Formula	Symmetry	System	Functional	Magnetic moment [Bohr magnetons per atom]
hexagonal CeAuSn	P63mc, No. 186	+2% strain along the [0001] axis, no transverse cell relaxation	RPBE	0.33
tetragonal Mn6AgZnN2	P4/mmm, No. 123	-	DFT (PBE)	1.01
hexagonal MnTe	P63/mmc, No. 194	(11-20) plane strained biaxially by +3%, remaining dimensions unchanged	WC	0.00
trigonal Co3Cu4Pt	P3m1, No. 156	-	r2SCAN meta-GGA	0.69
ZrMn2 Laves phase	-	-	DFT (PBEsol)	0.34
orthorhombic CoAl	Pmm2, No. 25	-2.25% uniaxial deformation along [001]	DFT (PBEsol)	0.32
CoMoS2Se2	-	2D form	HSE06 hybrid DFT	0.17
cubic Gd9Co7In14	Fm-3m, No. 225	-	PBE+U	2.08